[HSE06 ΔSCF on r2SCAN geometries] amorphous In-Zn-O with In:Zn = 5:1, In atom (neighbours O at 2.10, 2.16, 2.17, 2.19 and 2.63 Å; H at 1.77 Å; nearest metal Zn at 3.24 Å; 1.77 Å from the defect) at interstitial H (charge -1; as H on metal; nearest metals In at 1.8 Å, Zn at 1.9 Å, In at 2.8 Å, Zn at 2.9 Å and In at 2.9 Å) (remark: not checked against measurements; a learned potential made the glass; usually not the lowest form at this charge; without the cell's charged background, about 0.2 eV higher per unit of positive charge): ΔBE(In 3d) relative to the In mean in the defect-free film = -0.39 eV
[HSE06 ΔSCF on r2SCAN geometries] amorphous In-Zn oxide (In:Zn = 2:1), In atom (with a share of the trapped electrons; neighbours O at 2.14, 2.23 and 2.45 Å; H at 1.97 Å; nearest metal In at 3.24 Å; 1.52 Å from the defect) at an O vacancy with one H 3.1 Å away (charge -1; as H on metal; the missing O was bonded to 3 In; the metals nearest to the vacant site are In at 1.5 Å, In at 2.1 Å, In at 2.4 Å, Zn at 2.4 Å and In at 3.6 Å) (remark: not checked against measurements; a learned potential made the glass; it may ionize in a larger cell; metals trap two of the electrons, and in HSE06 such forms are almost never as stable as charge +1; includes a lasting rearrangement of the glass; without the cell's charged background, about 0.2 eV higher per unit of positive charge): ΔBE(In 3d) relative to the In mean in the defect-free film = -0.26 eV
[HSE06 ΔSCF on r2SCAN geometries] amorphous In-Ga-O with In:Ga = 1:5, In atom (with a share of the trapped electrons; neighbours O at 2.15, 2.17, 2.19 and 2.44 Å; H at 1.89 Å; nearest metal Ga at 2.66 Å; 1.74 Å from the defect) at an O vacancy holding one H (charge -1; as H on metal; the missing O was bonded to 1 In and 2 Ga; nearest metals Ga at 1.6 Å, In at 1.7 Å, Ga at 2.2 Å, Ga at 3.3 Å and In at 3.4 Å) (remark: not checked against measurements; a learned potential made the glass; metals trap two of the electrons, and in HSE06 such forms are almost never as stable as charge +1; includes a lasting rearrangement of the glass; without the cell's charged background, about 0.2 eV higher per unit of positive charge): ΔBE(In 3d) relative to the In mean in the defect-free film = -0.59 eV
[r2SCAN ΔSCF] amorphous In-Ga-O with In:Ga = 3:1, In atom (neighbours O at 2.05, 2.13, 2.21 and 2.33 Å; H at 1.79 Å; nearest metal In at 3.14 Å; 1.79 Å from the defect) at interstitial H (charge -1; as H on metal; nearest metals In at 1.8 Å, Ga at 2.1 Å, In at 2.7 Å, In at 2.9 Å and In at 3.3 Å) (remark: not checked against measurements; a learned potential made the glass; usually not the lowest form at this charge; without the cell's charged background, about 0.2 eV higher per unit of positive charge): ΔBE(In 3d) relative to the In mean in the defect-free film = -0.21 eV
[HSE06 ΔSCF on r2SCAN geometries] amorphous 2:3:1 indium-gallium-zinc oxide, In atom (with a share of the trapped electrons; neighbours O at 2.08, 2.12, 2.12 and 2.36 Å; nearest metal Zn at 2.53 Å; 2.2 Å from the defect) at an O vacancy with one H 2.9 Å away (charge -1; as H on metal; the missing O was bonded to 2 In and 2 Ga; the metals nearest to the vacant site are Zn at 0.9 Å, In at 2.2 Å, In at 2.4 Å, Ga at 2.6 Å and Zn at 3.4 Å) (remark: not checked against measurements; a learned potential made the glass; metals trap two of the electrons, and in HSE06 such forms are almost never as stable as charge +1; without the cell's charged background, about 0.2 eV higher per unit of positive charge): ΔBE(In 3d) relative to the In mean in the defect-free film = -0.58 eV
[r2SCAN ΔSCF] amorphous 1:3:2 indium-gallium-zinc oxide, In atom (with a share of the trapped electrons; neighbours O at 2.15, 2.16 and 2.35 Å; nearest metal Ga at 2.74 Å; 1.79 Å from the defect) at an O vacancy (charge 0; the missing O was bonded to 1 In and 2 Ga; nearest metals Ga at 1.8 Å, In at 1.8 Å, Ga at 2.8 Å, Ga at 3.3 Å and Zn at 3.3 Å) (remark: not checked against measurements; a learned potential made the glass): ΔBE(In 3d) relative to the In mean in the defect-free film = -0.25 eV
[r2SCAN ΔSCF] amorphous 4:1:1 indium-gallium-zinc oxide, In atom (neighbours O at 2.09, 2.17, 2.18, 2.20, 2.24 and 2.30 Å; nearest metal Ga at 3.13 Å), sample 5, generated by quenching, no defect introduced (remark: not checked against measurements; a learned potential made the glass): ΔBE(In 3d) relative to the In mean in the defect-free film = 0.09 eV
[PBEsol ΔSCF on HSE06 geometries] amorphous Al2O3 film on amorphous In3GaZn2O8, In atom (bonded to 4 O at 2.08 to 2.16 Å and 1 N at 2.19 Å; bonded to the added N; 6.4 Å into the amorphous In3GaZn2O8 from the interface) at an O vacancy with added N (charge +1; 7.0 Å into the amorphous In3GaZn2O8 from the interface) in a stack (remark: atoms' shifts narrowly missed their lab check; one small model of the interface; includes a wider rearrangement of the stack): In 3d core-electron binding energy shift (ΔCEBE), zeroed at the interior average of the amorphous In3GaZn2O8 film without the defect = 0.06 eV, indium 3d chemical shift excluding final-state screening, referred to the average photoemission line inside the amorphous In3GaZn2O8 film without the defect = 0.14 eV, total minus initial-state In 3d BE shift, both measured from the mean line inside the amorphous In3GaZn2O8 with the defect absent = -0.08 eV
[HSE06 ΔSCF on r2SCAN geometries] amorphous 2:1:3 indium-gallium-zinc oxide, metal with a share of the trapped electrons at an O vacancy holding one H (charge -1; with two electrons trapped on metals) (remark: not checked against measurements; a learned potential made the glass; without the cell's charged background, about 0.2 eV higher per unit of positive charge; most sites may ionize in a larger cell; some sites aren't minima in HSE06; some sites include a lasting rearrangement of the glass; most sites are probably less stable than at charge +1): In 3d XPS binding-energy shift from the element's average in the defect-free film (mean over 27 In-occupied sites) = -0.46 eV, minimum In 3d core-level shift (CLS) across 27 In sites, referenced to the mean In binding energy in the defect-free film = -1.33 eV, In 3d core-level shift (CLS) from the mean In 3d BE of the defect-free film, maximum across the 27 sites that are In = 0.09 eV, average In 3d chemical shift for indium bonded to 3 O (4 sites, relative to the mean indium binding energy in the defect-free film) = -0.38 eV, average In 3d chemical shift for indium bonded to 4 O (16 sites, relative to the mean indium binding energy in the defect-free film) = -0.45 eV, average In 3d chemical shift for indium bonded to 5 O (4 sites, relative to the mean indium binding energy in the defect-free film) = -0.72 eV